| Crystal | Space group | Functional | Result |
|---|---|---|---|
| C12H16CuN2O8 | #2 | r²SCAN+rVV10 | n-type DOS effective mass 9.2 m₀; effective conduction band density of states (300 K) 7e+20 per cm³; CB1–CB2 separation within the CBM spin channel 0.71 eV; separation between the spin-up and spin-down conduction band minima 0.68 eV; hole effective mass mp* 22 m₀; hole density-of-states effective mass 8.3 m₀ |
| KBe4P3 | #123 | DFT (r2SCAN) | n-type DOS effective mass 0.45 m₀; effective conduction band density of states (300 K) 7.5e+18 per cm³; spacing of the two lowest CBs 1.31 eV; hole effective mass mp* 0.42 m₀; hole density-of-states effective mass 2.3 m₀; effective DOS Nv (T = 300 K) 8.7e+19 per cm³ |
| LiNiMnO4 | Imma | r²SCAN+U | n-type DOS effective mass 3.1 m₀; effective conduction band density of states (300 K) 1.4e+20 per cm³; CB1–CB2 separation within the CBM spin channel 0.00 eV; separation between the spin-up and spin-down conduction band minima 1.36 eV; hole effective mass mp* 2.0 m₀; hole density-of-states effective mass 2.0 m₀ |
| Mg14MnFeO16 | Pmmm | r²SCAN+U | n-type DOS effective mass 0.36 m₀; effective conduction band density of states (300 K) 5.5e+18 per cm³; CB1–CB2 separation within the CBM spin channel 0.24 eV; hole effective mass mp* 26 m₀; hole density-of-states effective mass 14 m₀; effective DOS Nv (T = 300 K) 1.4e+21 per cm³ |
| CuZnSi2O6 | #15 | DFT (r2SCAN) | n-type DOS effective mass 12 m₀; effective conduction band density of states (300 K) 1e+21 per cm³; CB1–CB2 separation within the CBM spin channel 2.33 eV; hole effective mass mp* 9.6 m₀; hole density-of-states effective mass 12 m₀; effective DOS Nv (T = 300 K) 1e+21 per cm³ |
| Na2LiNpCl8 | #10 | r²SCAN+rVV10 | n-type DOS effective mass 5.6 m₀; effective conduction band density of states (300 K) 3.4e+20 per cm³; CB1–CB2 separation within the CBM spin channel 0.07 eV; separation between the spin-up and spin-down conduction band minima 0.76 eV; hole effective mass mp* 10 m₀; hole density-of-states effective mass 6.1 m₀ |
| CsBe2SbCl8 | #148 | r²SCAN+rVV10 | n-type DOS effective mass 7.8 m₀; effective conduction band density of states (300 K) 5.5e+20 per cm³; spacing of the two lowest CBs 0.00 eV; hole effective mass mp* 3.1 m₀; hole density-of-states effective mass 8.1 m₀; effective DOS Nv (T = 300 K) 5.8e+20 per cm³ |
| Na2AgZrF8 | #65 | DFT (r2SCAN) | n-type DOS effective mass 19 m₀; effective conduction band density of states (300 K) 2.1e+21 per cm³; CB1–CB2 separation within the CBM spin channel 3.97 eV; hole effective mass mp* 31 m₀; hole density-of-states effective mass 19 m₀; effective DOS Nv (T = 300 K) 2e+21 per cm³ |
| Li2PbMnBr6 | R3 | r²SCAN+U+rVV10 | n-type DOS effective mass 2.5 m₀; effective conduction band density of states (300 K) 9.6e+19 per cm³; CB1–CB2 separation within the CBM spin channel 0.08 eV; hole effective mass mp* 2.0 m₀; hole density-of-states effective mass 2.4 m₀; effective DOS Nv (T = 300 K) 9.1e+19 per cm³ |
| GaGeI3 | #63 | r²SCAN+rVV10 | n-type DOS effective mass 0.58 m₀; effective conduction band density of states (300 K) 1.1e+19 per cm³; spacing of the two lowest CBs 0.12 eV; hole effective mass mp* 0.46 m₀; hole density-of-states effective mass 0.70 m₀; effective DOS Nv (T = 300 K) 1.5e+19 per cm³ |
| Ca5Co3Si4O16 | #2 | r²SCAN+U | n-type DOS effective mass 7.1 m₀; effective conduction band density of states (300 K) 4.7e+20 per cm³; CB1–CB2 separation within the CBM spin channel 0.02 eV; separation between the spin-up and spin-down conduction band minima 0.44 eV; hole effective mass mp* 3.6 m₀; hole density-of-states effective mass 2.8 m₀ |
| K2CdNpSe4 | P2/m | r²SCAN+rVV10 | n-type DOS effective mass 13 m₀; effective conduction band density of states (300 K) 1.2e+21 per cm³; CB1–CB2 separation within the CBM spin channel 0.04 eV; hole effective mass mp* 1.1 m₀; hole density-of-states effective mass 1.9 m₀; effective DOS Nv (T = 300 K) 6.6e+19 per cm³ |
| Li4Dy3YS8 | #166 | DFT (r2SCAN) | n-type DOS effective mass 1.1 m₀; effective conduction band density of states (300 K) 3e+19 per cm³; spacing of the two lowest CBs 0.00 eV; hole effective mass mp* 0.96 m₀; hole density-of-states effective mass 2.7 m₀; effective DOS Nv (T = 300 K) 1.1e+20 per cm³ |
| K3PuO4(OH)2·2H2O | P21/c | DFT (r2SCAN) | n-type DOS effective mass 14 m₀; effective conduction band density of states (300 K) 1.3e+21 per cm³; CB1–CB2 separation within the CBM spin channel 0.00 eV; separation between the spin-up and spin-down conduction band minima 0.06 eV; hole density-of-states effective mass 30 m₀; effective DOS Nv (T = 300 K) 4.2e+21 per cm³ |
| LiInBr4 | #112 | r²SCAN+rVV10 | n-type DOS effective mass 0.50 m₀; effective conduction band density of states (300 K) 8.9e+18 per cm³; spacing of the two lowest CBs 0.41 eV; hole effective mass mp* 3.1 m₀; hole density-of-states effective mass 5.8 m₀; effective DOS Nv (T = 300 K) 3.5e+20 per cm³ |
| Ce2NiSiI2 | #156 | r²SCAN+rVV10 | n-type DOS effective mass 12 m₀; effective conduction band density of states (300 K) 1.1e+21 per cm³; CB1–CB2 separation within the CBM spin channel 0.18 eV; separation between the spin-up and spin-down conduction band minima 0.25 eV; hole effective mass mp* 1.3 m₀; hole density-of-states effective mass 2.0 m₀ |
| AgScPaS4 | Imma | DFT (r2SCAN) | n-type DOS effective mass 0.48 m₀; effective conduction band density of states (300 K) 8.3e+18 per cm³; CB1–CB2 separation within the CBM spin channel 0.05 eV; hole density-of-states effective mass 20 m₀; effective DOS Nv (T = 300 K) 2.3e+21 per cm³; energy offset ΔE to the next same-spin valence band 0.00 eV |
| Np3CmO8 | R-3m | DFT (r2SCAN) | n-type DOS effective mass 4.5 m₀; effective conduction band density of states (300 K) 2.4e+20 per cm³; CB1–CB2 separation within the CBM spin channel 0.00 eV; separation between the spin-up and spin-down conduction band minima 1.18 eV; hole effective mass mp* 7.8 m₀; hole density-of-states effective mass 3.5 m₀ |
| elpasolite Cs2NaLaF6 | - | DFT (r2SCAN) | n-type DOS effective mass 19 m₀; effective conduction band density of states (300 K) 2.1e+21 per cm³; spacing of the two lowest CBs 0.00 eV; hole effective mass mp* 21 m₀; hole density-of-states effective mass 42 m₀; effective DOS Nv (T = 300 K) 6.8e+21 per cm³ |
| HgOsBr6 | #15 | r²SCAN+rVV10 | n-type DOS effective mass 3.7 m₀; effective conduction band density of states (300 K) 1.8e+20 per cm³; CB1–CB2 separation within the CBM spin channel 0.00 eV; hole effective mass mp* 1.4 m₀; hole density-of-states effective mass 4.2 m₀; effective DOS Nv (T = 300 K) 2.2e+20 per cm³ |
| KUSiO5 | #15 | r²SCAN+U | n-type DOS effective mass 10 m₀; effective conduction band density of states (300 K) 7.9e+20 per cm³; CB1–CB2 separation within the CBM spin channel 0.01 eV; hole density-of-states effective mass 38 m₀; effective DOS Nv (T = 300 K) 5.9e+21 per cm³; energy offset ΔE to the next same-spin valence band 0.89 eV |
| FeAl2I8 | #12 | r²SCAN+U+rVV10 | n-type DOS effective mass 9.8 m₀; effective conduction band density of states (300 K) 7.7e+20 per cm³; CB1–CB2 separation within the CBM spin channel 0.20 eV; hole effective mass mp* 3.0 m₀; hole density-of-states effective mass 4.9 m₀; effective DOS Nv (T = 300 K) 2.7e+20 per cm³ |
| NiPuF6 | #148 | r²SCAN+U | n-type DOS effective mass 38 m₀; effective conduction band density of states (300 K) 5.8e+21 per cm³; CB1–CB2 separation within the CBM spin channel 0.53 eV; separation between the spin-up and spin-down conduction band minima 0.91 eV; hole density-of-states effective mass 16 m₀; effective DOS Nv (T = 300 K) 1.5e+21 per cm³ |
| CH3NH3C4H5O6 | #1 | r²SCAN+rVV10 | n-type DOS effective mass 10 m₀; effective conduction band density of states (300 K) 8.5e+20 per cm³; spacing of the two lowest CBs 0.73 eV; hole effective mass mp* 7.1 m₀; hole density-of-states effective mass 7.1 m₀; effective DOS Nv (T = 300 K) 4.7e+20 per cm³ |